DFT results

CaSrO₂ (I4₁/amd), -3% uniaxial strain along [110] | r2SCAN | mean transverse strain ε_trans 0.711 %
HfMoP (P-62m), on the lattice of HfTiP | r2SCAN | DOS within ~0.2 eV of EF 0.400 states/eV per atom
PdNiCo₄Y₆ (I4/mmm) | r2SCAN | DOS within ~0.4 eV of EF 0.455 states/eV per atom | DOS spin polarization near EF 21.53 % | largest local spin magnetic moment μ_spin 1.358 μB
Ba₄N₂HI (R3̄m) | PET-MAD-S 1.6 (machine-learned potential) | ΔEf -1.02 eV/atom